First-principles data

- In-Ga-Zn oxide (amorphous, 2:3:1 metal atomic ratio), O atom (neighbours Ga at 1.86 Å (which has 5 O), Ga at 1.90 Å (4 O), In at 2.12 Å (6 O)), sample 6, generated by quenching, no defect introduced, smeared by 1 eV, energy axis anchored to the peak position measured for ZnO: LAK with a full core hole on r2SCAN geometries (remark: such values missed their lab check; a learned potential made the glass) oxygen K-edge XAS onset (0.25 Mb cross-section threshold) 531.89 eV, O K-edge XAS centroid (528–548 eV) 538.79 eV, photon energy of the 1st of 3 absorption maxima at the oxygen K edge 533.9 eV, energy position of oxygen K-edge XANES peak 2 of 3 538.7 eV, photon energy at the 3rd of 3 O K-edge absorption maxima 542.5 eV
- amorphous Ga-Zn oxide (Ga:Zn = 1:5), O atom (neighbours Ga at 1.84 Å (which has 4 O), Zn at 1.87 Å (3 O), Zn at 1.94 Å (4 O); 2.41 Å from the defect) at an O vacancy (charge +2; the missing O was bonded to 1 Ga and 3 Zn; nearest metals Zn at 2.1 Å, Zn at 2.2 Å, Zn at 2.3 Å, Ga at 2.4 Å and Zn at 3.5 Å), 1 eV broadening, energy scale calibrated to ZnO's measured peak: r2SCAN with a full core hole (remark: such values missed their lab check; a learned potential made the glass; includes a lasting rearrangement of the glass) oxygen K-edge XAS onset (0.25 Mb cross-section threshold) 532.05 eV, O K-edge XAS centroid (528–548 eV) 538.62 eV, photon energy of the 1st of 3 absorption maxima at the oxygen K edge 533.4 eV, energy position of oxygen K-edge XANES peak 2 of 3 535.4 eV, photon energy at the 3rd of 3 O K-edge absorption maxima 545.9 eV
- amorphous phase of InGaZnO4 (3 K/ps quench), O atom (neighbours Zn at 1.94 Å (which has 4 O), Zn at 1.95 Å (4 O), Zn at 2.01 Å (4 O), In at 2.11 Å (6 O)), sample 7, generated by quenching, no defect introduced, smeared by 1 eV, energy axis anchored to the peak position measured for ZnO: r2SCAN with half a core hole (remark: such values missed their lab check; a learned potential made the glass) oxygen K-edge XAS onset (0.25 Mb cross-section threshold) 532.59 eV, O K-edge XAS centroid (528–548 eV) 538.97 eV, photon energy of the 1st of 2 absorption maxima at the oxygen K edge 536.0 eV, energy position of oxygen K-edge XANES peak 2 of 2 539.4 eV
- amorphous In-Zn oxide (In:Zn = 1:2), O atom (neighbours Zn at 1.90 Å (which has 4 O), Zn at 1.91 Å (4 O), Zn at 1.92 Å (4 O); 2.16 Å from the defect) at an O vacancy (charge 0; the missing O was bonded to 2 In and 2 Zn; nearest metals Zn at 2.1 Å, Zn at 2.2 Å, In at 2.3 Å, In at 2.6 Å and Zn at 3.3 Å), 1 eV broadening, energy scale calibrated to ZnO's measured peak: LAK with a full core hole on r2SCAN geometries (remark: such values missed their lab check; a learned potential made the glass) oxygen K-edge XAS onset (0.25 Mb cross-section threshold) 531.18 eV, O K-edge XAS centroid (528–548 eV) 538.58 eV, photon energy of the 1st of 3 absorption maxima at the oxygen K edge 533.3 eV, energy position of oxygen K-edge XANES peak 2 of 3 536.1 eV, photon energy at the 3rd of 3 O K-edge absorption maxima 538.2 eV
- In-Ga-Zn oxide (amorphous, 1:3:6 metal atomic ratio), O atom (neighbours Zn at 1.95 Å (which has 4 O), Ga at 1.96 Å (3 O), Zn at 1.98 Å (4 O), In at 2.21 Å (5 O); 3.21 Å from the defect) at an O vacancy (charge 0; the missing O was bonded to 1 Ga and 2 Zn; nearest metals Zn at 1.3 Å, Ga at 1.6 Å, Ga at 2.8 Å, Zn at 2.9 Å and Zn at 3.4 Å), broadening width 1 eV, energies corrected to reproduce the experimental peak in ZnO: r2SCAN with half a core hole (remark: such values missed their lab check; a learned potential made the glass) oxygen K-edge XAS onset (0.25 Mb cross-section threshold) 532.10 eV, O K-edge XAS centroid (528–548 eV) 538.81 eV, O K-edge NEXAFS peak energy (sole peak) 537.4 eV
- non-crystalline In-Zn oxide of metal composition In:Zn = 2:1, O atom (neighbours In at 2.08 Å (which has 5 O), In at 2.15 Å (6 O), In at 2.19 Å (6 O), In at 2.23 Å (6 O)), sample 4, generated by quenching, no defect introduced, smeared by 1 eV, energy axis anchored to the peak position measured for ZnO: r2SCAN with a full core hole (remark: such values missed their lab check; a learned potential made the glass) oxygen K-edge XAS onset (0.25 Mb cross-section threshold) 531.91 eV, O K-edge XAS centroid (528–548 eV) 538.45 eV, photon energy of the 1st of 2 absorption maxima at the oxygen K edge 533.8 eV, energy position of oxygen K-edge XANES peak 2 of 2 538.0 eV
- amorphous In-Zn oxide (In:Zn = 1:5), O atom (neighbours Zn at 1.92 Å (which has 4 O), Zn at 1.99 Å (5 O), Zn at 2.09 Å (5 O), Zn at 2.12 Å (5 O)), defect-free, quenched sample 1, 1 eV broadening, energy scale calibrated to ZnO's measured peak: r2SCAN with a full core hole (remark: such values missed their lab check; a learned potential made the glass) oxygen K-edge XAS onset (0.25 Mb cross-section threshold) 532.15 eV, O K-edge XAS centroid (528–548 eV) 538.36 eV, photon energy of the 1st of 2 absorption maxima at the oxygen K edge 534.3 eV, energy position of oxygen K-edge XANES peak 2 of 2 543.5 eV
- In-Ga-Zn oxide (amorphous, 3:2:1 metal atomic ratio), O atom (neighbours Ga at 1.81 Å (which has 4 O), In at 2.11 Å (5 O), In at 2.16 Å (6 O)), sample 3, generated by quenching, no defect introduced, smeared by 1 eV, energy axis anchored to the peak position measured for ZnO: r2SCAN with a full core hole (remark: such values missed their lab check; a learned potential made the glass) oxygen K-edge XAS onset (0.25 Mb cross-section threshold) 531.98 eV, O K-edge XAS centroid (528–548 eV) 538.32 eV, photon energy of the 1st of 4 absorption maxima at the oxygen K edge 534.0 eV, energy position of oxygen K-edge XANES peak 2 of 4 537.5 eV, photon energy at the 3rd of 4 O K-edge absorption maxima 539.4 eV, O K-edge XAS peak position (4th of 4 peaks) 543.5 eV
- In-Ga-Zn oxide (amorphous, 1:1:4 metal atomic ratio), O atom (of a hydroxyl; neighbours Ga at 1.87 Å (which has 4 O), Ga at 1.94 Å (5 O); H at 0.990 Å; 0.99 Å from the defect) at interstitial H (charge +1; as a hydroxyl; nearest metals Zn at 2.3 Å, Ga at 2.4 Å, Zn at 2.5 Å, Ga at 2.6 Å and Zn at 3.1 Å), broadening width 1 eV, energies corrected to reproduce the experimental peak in ZnO: r2SCAN with half a core hole (remark: such values missed their lab check; a learned potential made the glass; includes a lasting rearrangement of the glass) oxygen K-edge XAS onset (0.25 Mb cross-section threshold) 534.19 eV, O K-edge XAS centroid (528–548 eV) 540.62 eV, photon energy of the 1st of 2 absorption maxima at the oxygen K edge 537.0 eV, energy position of oxygen K-edge XANES peak 2 of 2 540.6 eV
- non-crystalline In-Ga oxide of metal composition In:Ga = 1:2, O atom (neighbours Ga at 1.80 Å (which has 4 O), Ga at 1.86 Å (5 O), In at 2.33 Å (6 O); 2.6 Å from the defect) at an O vacancy (charge 0; the missing O was bonded to 3 Ga; nearest metals Ga at 1.6 Å, Ga at 2.0 Å, Ga at 2.1 Å, In at 3.3 Å and Ga at 3.4 Å), broadening width 1 eV, energies corrected to reproduce the experimental peak in ZnO: LAK with a full core hole on r2SCAN geometries (remark: such values missed their lab check; a learned potential made the glass; includes a lasting rearrangement of the glass) oxygen K-edge XAS onset (0.25 Mb cross-section threshold) 531.84 eV, O K-edge XAS centroid (528–548 eV) 538.57 eV, photon energy of the 1st of 2 absorption maxima at the oxygen K edge 534.3 eV, energy position of oxygen K-edge XANES peak 2 of 2 538.4 eV
- amorphous Ga-Zn oxide (Ga:Zn = 2:1), O atom (neighbours Ga at 1.90 Å (which has 4 O), Ga at 1.90 Å (4 O), Ga at 1.95 Å (4 O); 2.37 Å from the defect) at an O vacancy (charge +2; the missing O was bonded to 2 Ga and 2 Zn; nearest metals Ga at 2.2 Å, Zn at 2.4 Å, Ga at 2.4 Å, Zn at 2.7 Å and Zn at 2.8 Å), 1 eV broadening, energy scale calibrated to ZnO's measured peak: r2SCAN with half a core hole (remark: such values missed their lab check; a learned potential made the glass) oxygen K-edge XAS onset (0.25 Mb cross-section threshold) 532.41 eV, O K-edge XAS centroid (528–548 eV) 539.12 eV, photon energy of the 1st of 2 absorption maxima at the oxygen K edge 534.6 eV, energy position of oxygen K-edge XANES peak 2 of 2 540.5 eV
- non-crystalline Ga-Zn oxide of metal composition Ga:Zn = 5:1, random O atom, no defects introduced: LAK with a full core hole on r2SCAN geometries (remark: such values missed their lab check; a learned potential made the glass) O K-edge absorption onset averaged over the 6 sites bonded to 3 Ga and 1 Zn (0.25 Mb threshold, 1 eV broadening, calibrated to the measured ZnO peak) 532.98 eV, normalized first moment of the O K-edge absorption spectrum over 528–548 eV (1 eV broadening, calibrated to the measured ZnO peak, 64-site average) 538.81 eV, centroid energy Ec of the O K-edge X-ray absorption spectrum (integration window 528–548 eV, 1 eV broadening, measured ZnO peak as energy calibrant, smallest value for 64 sites) 538.07 eV, O K-edge absorption centroid (528–548 eV, 1 eV broadening, calibrated to the measured ZnO peak, maximum over 64 sites) 539.68 eV, site-to-site scatter of the normalized first moment of the O K-edge absorption spectrum (1σ, 64 sites) 0.27 eV, site-averaged O K-edge NEXAFS centroid for the 27 atoms with a first coordination shell of 2 Ga and 1 Zn (528–548 eV window, 1 eV broadening, calibrated to the experimental peak position of ZnO) 538.73 eV
- non-crystalline In-Zn oxide of metal composition In:Zn = 1:1, O atom (neighbours In at 2.02 Å (which has 5 O), In at 2.05 Å (5 O), Zn at 2.09 Å (5 O), Zn at 2.33 Å (5 O); 2.54 Å from the defect) at an O vacancy (charge +2; the missing O was bonded to 3 In and 1 Zn; nearest metals Zn at 1.8 Å, In at 2.5 Å, In at 2.7 Å, In at 2.7 Å and Zn at 3.0 Å), broadening width 1 eV, energies corrected to reproduce the experimental peak in ZnO: LAK with a full core hole on r2SCAN geometries (remark: such values missed their lab check; a learned potential made the glass; includes a lasting rearrangement of the glass) oxygen K-edge XAS onset (0.25 Mb cross-section threshold) 531.29 eV, O K-edge XAS centroid (528–548 eV) 538.54 eV, photon energy of the 1st of 4 absorption maxima at the oxygen K edge 532.9 eV, energy position of oxygen K-edge XANES peak 2 of 4 536.4 eV, photon energy at the 3rd of 4 O K-edge absorption maxima 540.6 eV, O K-edge XAS peak position (4th of 4 peaks) 546.1 eV
- non-crystalline In-Ga oxide of metal composition In:Ga = 1:1, O atom (neighbours Ga at 1.83 Å (which has 4 O), Ga at 2.01 Å (6 O), In at 2.11 Å (5 O)), sample 5, generated by quenching, no defect introduced, smeared by 1 eV, energy axis anchored to the peak position measured for ZnO: LAK with a full core hole on r2SCAN geometries (remark: such values missed their lab check; a learned potential made the glass) oxygen K-edge XAS onset (0.25 Mb cross-section threshold) 531.78 eV, O K-edge XAS centroid (528–548 eV) 538.63 eV, photon energy of the 1st of 5 absorption maxima at the oxygen K edge 533.3 eV, energy position of oxygen K-edge XANES peak 2 of 5 535.4 eV, photon energy at the 3rd of 5 O K-edge absorption maxima 537.6 eV, O K-edge XAS peak position (4th of 5 peaks) 539.9 eV
- amorphous In-Ga oxide (In:Ga = 1:5), O atom (neighbours Ga at 1.83 Å (which has 4 O), Ga at 1.95 Å (5 O), In at 2.07 Å (4 O); 2.74 Å from the defect) at an O vacancy (charge +2; the missing O was bonded to 1 In and 2 Ga; nearest metals Ga at 2.2 Å, Ga at 2.4 Å, Ga at 2.8 Å, Ga at 2.8 Å and In at 2.9 Å), 1 eV broadening, energy scale calibrated to ZnO's measured peak: LAK with a full core hole on r2SCAN geometries (remark: such values missed their lab check; a learned potential made the glass) oxygen K-edge XAS onset (0.25 Mb cross-section threshold) 532.46 eV, O K-edge XAS centroid (528–548 eV) 538.67 eV, photon energy of the 1st of 5 absorption maxima at the oxygen K edge 533.8 eV, energy position of oxygen K-edge XANES peak 2 of 5 535.8 eV, photon energy at the 3rd of 5 O K-edge absorption maxima 538.8 eV, O K-edge XAS peak position (4th of 5 peaks) 543.5 eV
- amorphous In-Ga-Zn oxide (In:Ga:Zn = 4:1:1), O atom (neighbours Zn at 1.98 Å (which has 4 O), In at 2.05 Å (6 O), In at 2.13 Å (5 O)), defect-free, quenched sample 5, 1 eV broadening, energy scale calibrated to ZnO's measured peak: r2SCAN with a full core hole (remark: such values missed their lab check; a learned potential made the glass) oxygen K-edge XAS onset (0.25 Mb cross-section threshold) 531.37 eV, O K-edge XAS centroid (528–548 eV) 538.37 eV, photon energy of the 1st of 3 absorption maxima at the oxygen K edge 532.9 eV, energy position of oxygen K-edge XANES peak 2 of 3 537.9 eV, photon energy at the 3rd of 3 O K-edge absorption maxima 541.5 eV
- amorphous Ga-Zn oxide (Ga:Zn = 1:1), O atom (neighbours Ga at 1.81 Å (which has 4 O), Zn at 1.89 Å (4 O), Ga at 1.90 Å (3 O); 2.96 Å from the defect) at an O vacancy (charge 0; the missing O was bonded to 1 Ga and 2 Zn; nearest metals Ga at 1.5 Å, Zn at 1.8 Å, Zn at 2.1 Å, Ga at 2.8 Å and Ga at 3.3 Å), 1 eV broadening, energy scale calibrated to ZnO's measured peak: r2SCAN with half a core hole (remark: such values missed their lab check; a learned potential made the glass) oxygen K-edge XAS onset (0.25 Mb cross-section threshold) 532.06 eV, O K-edge XAS centroid (528–548 eV) 539.16 eV, photon energy of the 1st of 3 absorption maxima at the oxygen K edge 535.8 eV, energy position of oxygen K-edge XANES peak 2 of 3 539.0 eV, photon energy at the 3rd of 3 O K-edge absorption maxima 546.2 eV
- In-Ga-Zn oxide (amorphous, 3:1:2 metal atomic ratio), O atom (neighbours Zn at 1.95 Å (which has 4 O), In at 2.05 Å (5 O), In at 2.06 Å (6 O)), sample 7, generated by quenching, no defect introduced, smeared by 1 eV, energy axis anchored to the peak position measured for ZnO: r2SCAN with half a core hole (remark: such values missed their lab check; a learned potential made the glass) oxygen K-edge XAS onset (0.25 Mb cross-section threshold) 531.42 eV, O K-edge XAS centroid (528–548 eV) 538.50 eV, photon energy of the 1st of 3 absorption maxima at the oxygen K edge 533.8 eV, energy position of oxygen K-edge XANES peak 2 of 3 536.7 eV, photon energy at the 3rd of 3 O K-edge absorption maxima 542.9 eV
- non-crystalline In-Zn oxide of metal composition In:Zn = 5:1, O atom (neighbours In at 2.10 Å (which has 5 O), In at 2.12 Å (5 O), In at 2.33 Å (6 O), Zn at 2.46 Å (5 O)), sample 2, generated by quenching, no defect introduced, smeared by 1 eV, energy axis anchored to the peak position measured for ZnO: r2SCAN with half a core hole (remark: such values missed their lab check; a learned potential made the glass) oxygen K-edge XAS onset (0.25 Mb cross-section threshold) 531.14 eV, O K-edge XAS centroid (528–548 eV) 537.95 eV, photon energy of the 1st of 3 absorption maxima at the oxygen K edge 533.8 eV, energy position of oxygen K-edge XANES peak 2 of 3 536.3 eV, photon energy at the 3rd of 3 O K-edge absorption maxima 544.0 eV
- In-Ga-Zn oxide (amorphous, 10:1:1 metal atomic ratio), O atom (of a hydroxyl; neighbours Zn at 2.05 Å (which has 5 O), In at 2.26 Å (6 O), In at 2.27 Å (6 O); H at 0.968 Å; 0.97 Å from the defect) at interstitial H (charge +1; as a hydroxyl; nearest metals Zn at 2.5 Å, In at 2.7 Å, In at 2.8 Å, In at 2.8 Å and In at 3.4 Å), broadening width 1 eV, energies corrected to reproduce the experimental peak in ZnO: LAK with a full core hole on r2SCAN geometries (remark: such values missed their lab check; a learned potential made the glass) oxygen K-edge XAS onset (0.25 Mb cross-section threshold) 533.07 eV, O K-edge XAS centroid (528–548 eV) 539.08 eV, photon energy of the 1st of 2 absorption maxima at the oxygen K edge 536.0 eV, energy position of oxygen K-edge XANES peak 2 of 2 540.6 eV
- In-Ga-Zn oxide (amorphous, 5:1:6 metal atomic ratio), O atom (neighbours Zn at 1.95 Å (which has 4 O), Zn at 2.18 Å (5 O), Zn at 2.21 Å (5 O), In at 2.29 Å (6 O)), sample 5, generated by quenching, no defect introduced, smeared by 1 eV, energy axis anchored to the peak position measured for ZnO: r2SCAN with a full core hole (remark: such values missed their lab check; a learned potential made the glass) oxygen K-edge XAS onset (0.25 Mb cross-section threshold) 531.46 eV, O K-edge XAS centroid (528–548 eV) 537.94 eV, photon energy of the 1st of 3 absorption maxima at the oxygen K edge 534.2 eV, energy position of oxygen K-edge XANES peak 2 of 3 537.2 eV, photon energy at the 3rd of 3 O K-edge absorption maxima 544.5 eV
- In-Ga-Zn oxide (amorphous, 2:1:2 metal atomic ratio), O atom (neighbours Zn at 1.97 Å (which has 4 O), Zn at 2.09 Å (5 O), In at 2.10 Å (5 O), In at 2.18 Å (6 O)), sample 7, generated by quenching, no defect introduced, smeared by 1 eV, energy axis anchored to the peak position measured for ZnO: r2SCAN with a full core hole (remark: such values missed their lab check; a learned potential made the glass) oxygen K-edge XAS onset (0.25 Mb cross-section threshold) 531.68 eV, O K-edge XAS centroid (528–548 eV) 538.55 eV, photon energy of the 1st of 2 absorption maxima at the oxygen K edge 535.0 eV, energy position of oxygen K-edge XANES peak 2 of 2 542.0 eV